r2SCAN+rVV10 predicts that GaMe3 adsorbed on bare ZrN(100) (coverage 0.73 per nm², intact) has a shortest bond length between an C atom of the adsorbate and an Zr atom of the surface of 2.71 Å, a shortest bond length between an Ga atom of the adsorbate and an N atom of the surface of 2.04 Å, a largest Ga-C bond length change, adsorbed minus free molecule of 0.083 Å and a largest C-H bond length change, adsorbed minus free molecule of 0.011 Å.